Calculated properties

compound & symmetry & theory & remark & result \\
\hline
tetragonal Ni$_{2}$AgAl$_{3}$ & P4/mmm & DFT-r2SCAN & - & unscreened Drude plasma energy 6.98 eV; energy of the lowest plasmon mode 17.09 eV; solar-weighted absorptance of an optically thick sample 38 %; fraction of daylight transmitted by a 10-nm-thick film 28 %; width of the photon-energy range with hyperbolic dispersion 0.00 eV; ⟨ε$_{2}$^inter⟩ (800–2500 nm) 7.0 \\
hexagonal Zr$_{5}$CuSb$_{3}$ & P6$_{3}$/mcm & DFT-r2SCAN & - & ⟨ε$_{2}$^inter⟩ (800–2500 nm) 35 \\
CaNi3RhC & P6/mmm & DFT-r2SCAN & - & average Bader charge of Ca 1.34 e; average Bader charge of Ni 0.07 e; average Bader charge of Rh -0.58 e; average Bader charge of C -0.96 e \\
tetradymite (Bi$_{14}$Te$_{13}$S$_{8}$) & - & r²SCAN+rVV10 & - & effective mass of electrons 0.16 m₀ \\
trigonal Ti$_{8}$C$_{3}$P$_{2}$N$_{3}$ & P$\bar{3}$m1 & DFT-r2SCAN & - & bulk resistivity times mean free path along the axis where the product is largest 38.6 ×10⁻¹⁶ Ω m² \\
rhombohedral Sc$_{4}$RhPdGa$_{2}$ & R$\bar{3}$m & DFT-r2SCAN & - & lightness (L*) 64; CIE a* 2; yellowness (b*) -4; chroma (C*$_{ab}$) 5 \\
ZnMnIn2Br6 & P1 & r²SCAN+U+rVV10 & - & effective mass of electrons 1.20 m₀ \\
tetragonal RuCuZn$_{2}$ & P4/mmm & DFT-r2SCAN & - & K$_{0}$ 174 GPa \\
orthorhombic K$_{3}$RuH$_{7}$ & Fmm2 & r²SCAN shifted to the HSE06 gap & - & direct absorption edge (α = 1 μm⁻¹) 5.41 eV; calculated absorption onset energy minus bandgap 1.30 eV; direct absorption edge (α = 10 μm⁻¹) 5.72 eV; optical absorption coefficient for vertical transitions at a wavelength of 589 nm 0.00 per μm; ideal PCE at 0.5 μm absorber thickness (direct transitions only) 0.0 % \\
rhombohedral Sc$_{2}$InN & R$\bar{3}$m & DFT-r2SCAN & - & average Bader volume per Sc atom 11.0 Å3; average Bader volume per In atom 31.3 Å3; average Bader volume per N atom 15.1 Å3 \\
SnTe5 & C2/m & r²SCAN+rVV10 & metallic, and in good metals electrons carry most of the heat & Pugh's ductility index (B/G) 1.98; longitudinal wave speed c$_{L}$ 2.64 km/s; speed of sound (transverse waves) 1.45 km/s; v$_{m}$ 1.61 km/s; Debye characteristic temperature 150 K; amorphous limit of the lattice thermal conductivity 0.30 W/m-K \\
tetragonal Sr$_{2}$La$_{2}$Mn$_{4}$O$_{11}$ & I4/mmm & r²SCAN+U & - & 4d-projected local density of states at the Fermi level per eV per strontium atom 0.002; 5d-projected local density of states at the Fermi level per eV per lanthanum atom 0.001; 4f-projected local density of states at the Fermi level per eV per lanthanum atom 0.001; 3d-projected local density of states at the Fermi level per eV per manganese atom 0.16; 2p-projected local density of states at the Fermi level per eV per oxygen atom 0.047 \\